Computed values

VSn2S6 in P-3m1; PBE+D3(BJ); density of states within about 0.2 eV of the Fermi energy 0.293 states/eV per atom; electron spin polarization in an energy window around EF 85.69 %; largest atomic spin magnetic moment 1.150 μB
cubic perovskite SrNbO3 in No. 221; WC (remark: doubtful); density of states within about 0.2 eV of the Fermi energy 0.248 states/eV per atom
orthorhombic ordered Cd0.1Zn0.9 in No. 38, (001) plane strained biaxially by -0.75%; WC (remark: doubtful: the k-mesh, or the interpolation on it, may be too coarse); density of states within about 0.2 eV of the Fermi energy 0.221 states/eV per atom
HfVN2 in P-6m2; LAK; density of states within about 0.2 eV of the Fermi energy 0.468 states/eV per atom; average Fermi velocity 3.160 10⁵ m/s
cubic iron platinum in No. 221; PBEsol (remark: not the ground state); density of states within about 0.2 eV of the Fermi energy 1.394 states/eV per atom; average Fermi velocity 3.166 10⁵ m/s; electron spin polarization in an energy window around EF -81.81 %; elastic stiffness constant C11 119.8 GPa; elastic stiffness constant C12 265.1 GPa; elastic stiffness constant C44 98.71 GPa
Ta2NbC3 in Immm; RPBE; density of states within about 0.2 eV of the Fermi energy 0.312 states/eV per atom
tetragonal MnNi3 in No. 123; PW91; density of states within about 0.2 eV of the Fermi energy 1.267 states/eV per atom; average Fermi velocity 1.900 10⁵ m/s; electron spin polarization in an energy window around EF 39.92 %; largest atomic spin magnetic moment 2.756 μB; vs experimental value: MnNi3 (phase not stated): ordered moment 3.2 μB (for Mn, ordered alloy, approximate, neutron diffraction and magnetization)
cubic Li3In in No. 225, uniaxial strain ε = +1.5% along [110]; revPBE; density of states within about 0.2 eV of the Fermi energy 0.402 states/eV per atom; average Fermi velocity 8.459 10⁵ m/s
TiW2N3 in I4/mmm; r²SCAN+SOC; density of states within about 0.2 eV of the Fermi energy 0.454 states/eV per atom
tetragonal MoGeSi in No. 107; LDA; density of states within about 0.2 eV of the Fermi energy 0.134 states/eV per atom
cubic RhAl3 in No. 221, uniaxial strain ε = -2% along [111]; rev-vdW-DF2; density of states within about 0.2 eV of the Fermi energy 0.315 states/eV per atom; average Fermi velocity 6.342 10⁵ m/s; E_strain 2.706 meV atom⁻¹; applied uniaxial stress (σ > 0 for tension) -3.233 GPa
In3O4Br in P4/mmm, at 4 GPa; PBE+D3(BJ) (remark: doubtful); density of states within about 0.2 eV of the Fermi energy 0.092 states/eV per atom